crystal & case & functional & remark & Cd 3d XPS chemical shift relative to the defect-free host [eV] \\
\hline
sphalerite-type cadmium(II) telluride & Ge_Cd defect, charge +2, atom: Cd with 4 Te at 2.81 to 2.98 Å, 4.7 Å from the defect & PBEsol ΔSCF on r2SCAN geometries & such values missed their lab check, which had only other elements & 0.53 \\